Computed values

formula; system; theory; remark; result
OH-terminated α-cristobalite SiO2(101) with 4.9 single Si-OH groups per nm²; "band of the O-H stretch of weakly hydrogen-bonded OH bonded to Si (the higher in wavenumber of 2 such; 3 modes per cell) at the reacting site before the step O-H* + MoCl5 → O-MoCl4* + HCl, cell area 1.6 nm²"; PBEsol; -; mean length of the stretching bonds 0.979 Å
Ru(0001) surface with a (2×2) overlayer of O in hcp hollows at 0.25 ML coverage; band of the Ru-O stretch of O bonded to Ru and W (one mode per cell) at the reacting site after the step WF6 → WF5* + F*, cell area 1.0 nm²; PBEsol; the product may have lower forms; mean length of the stretching bonds 2.009 Å
hydroxylated α-Al2O3(0001), with 15.3 bridging OH per nm²; band of the Si-O stretch of O bonded to two Al and Si (one mode per cell) at the reacting site after the step O-H* + SiMe2(NMe2)2 → O-SiMe2(NMe2)* + HNMe2, 1.4 nm² cell; rev-vdW-DF2; the product may have lower forms; mean length of the stretching bonds 1.657 Å
NH2/NH-terminated β-Si3N4(0001) (6.0 NH2 nm⁻², 6.0 NH nm⁻²); band of the symmetric N-H stretch of weakly hydrogen-bonded NH2 bonded to Si (4 modes per cell) at the reacting site before the step N-H* + HfCl4 → N-HfCl3* + HCl, cell area 1.5 nm²; r²SCAN+rVV10; -; "mean length of the stretching bonds 1.011 Å; Cartesian force constant between the bond's two atoms (along the bond) 41.8 eV/Å²; hydrogen-bond length from H to N 2.24 Å"
otherwise H-saturated Si(110) surface; band of the Si-H stretch of SiH bonded to Ge and two Si (one mode per cell) beside the reacting site before the step BH3(g) → BH2* + H* (at two bonded surface atoms (bare Ge and bare Ge)), cell area 1.3 nm²; r²SCAN+rVV10; -; "mean length of the stretching bonds 1.497 Å; Cartesian force constant between the bond's two atoms (along the bond) 15.6 eV/Å²"
OH-covered monoclinic HfO2(-111) (2.3 terminal OH nm⁻², 2.3 bridging OH nm⁻²); band of the O-H stretch of hydrogen-bonded OH bonded to two Hf (one mode per cell) at the reacting site after the step O-H* + SiH3(NSi2H6) → O-SiH3* + disilazane, cell area 1.3 nm²; PBEsol; the product may have lower forms; mean length of the stretching bonds 1.023 Å
amorphous InGaZnO4 with 6.9 OH/nm²; band of the antisymmetric Sn-C stretch of CH3 bonded to Sn (2 modes per cell) at the reacting site before the step O-SnMe3* + H2O → O-SnMe2(OH)* + CH4 (earlier: SnMe4 binds at O-H and loses Me as CH4), cell area 1.2 nm²; rev-vdW-DF2; one small patch, and a learned potential made the glass; mean length of the stretching bonds 2.155 Å